First-principles data

[DFT-r2SCAN] diamond cubic Si, In_Si, charge state -1 (remark: such values missed their lab check; one k-point can split like atoms by about 0.3 eV; the frozen core may make Si's shifts 10 to 20% too large): ΔE_B(Si 2p) relative to the perfect crystal (initial state, mean of 4 atoms 2.5 Å from the defect centre) = -0.78 eV, ΔE_B(Si 2p) relative to the perfect crystal (initial state, mean of 11 atoms 3.9 Å from the defect centre) = -0.33 eV
[DFT-r2SCAN] α-quartz SiO2 in P3_221, (C_O–Ge_Si) defect complex, charge state -2 (remark: such values missed their lab check; the frozen core may make Si's shifts 10 to 20% too large): initial-state shift in Si 2p core-electron binding energy (ΔCEBE) from its perfect-crystal value, for a single atom 0.9 Å from the defect center = -2.48 eV, initial-state shift in Si 2p core-electron binding energy (ΔCEBE) from its perfect-crystal value, for a single atom 2.7 Å from the defect center = -2.33 eV, initial-state shift in Si 2p core-electron binding energy (ΔCEBE) from its perfect-crystal value, for a single atom 3.2 Å from the defect center = -1.66 eV, initial-state shift in Si 2p core-electron binding energy (ΔCEBE) from its perfect-crystal value, for a single atom 5.0 Å from the defect center = -3.14 eV
[DFT-r2SCAN] 4H-SiC in P63mc, Si on C's site next to interstitial N, 4H polytype, charge +1, on the C site with 4 Si at 1.88 to 1.90 Å (remark: such values missed their lab check; the frozen core may make Si's shifts 10 to 20% too large): initial-state shift in Si 2p core-electron binding energy (ΔCEBE) from its perfect-crystal value, for a single atom 0.8 Å from the defect center = -0.27 eV, initial-state shift in Si 2p core-electron binding energy (ΔCEBE) from its perfect-crystal value, for a single atom 1.8 Å from the defect center = 0.77 eV, initial-state ΔE_B(Si 2p), defective minus perfect crystal, for a single atom 2.3 Å from the defect centre (lower signed value of 2 site types there) = 0.04 eV, initial-state Si 2p core-level shift (CLS, binding-energy scale) from pristine bulk for one atom in the shell 2.3 Å from the defect center, higher in value of the shell's 2 site classes = 0.36 eV, initial-state shift in Si 2p core-electron binding energy (ΔCEBE) from its perfect-crystal value, for a single atom 2.5 Å from the defect center = -0.24 eV, initial-state shift in Si 2p core-electron binding energy (ΔCEBE) from its perfect-crystal value, for a single atom 3.3 Å from the defect center = 0.56 eV
[DFT-r2SCAN] β-Si3N4 in P6_3/m, (C_Si–H_i) defect complex, charge state -3 (remark: such values missed their lab check; the frozen core may make Si's shifts 10 to 20% too large): initial-state shift in Si 2p core-electron binding energy (ΔCEBE) from its perfect-crystal value, for a single atom 2.2 Å from the defect center = -2.05 eV, initial-state ΔE_B(Si 2p), defective minus perfect crystal, for a single atom 2.9 Å from the defect centre (lower signed value of 2 site types there) = -1.54 eV, initial-state Si 2p core-level shift (CLS, binding-energy scale) from pristine bulk for one atom in the shell 2.9 Å from the defect center, higher in value of the shell's 2 site classes = -1.21 eV, initial-state shift in Si 2p core-electron binding energy (ΔCEBE) from its perfect-crystal value, for a single atom 3.0 Å from the defect center = -1.35 eV, initial-state shift in Si 2p core-electron binding energy (ΔCEBE) from its perfect-crystal value, for a single atom 3.1 Å from the defect center = -2.12 eV, initial-state shift in Si 2p core-electron binding energy (ΔCEBE) from its perfect-crystal value, for a single atom 3.2 Å from the defect center = -2.20 eV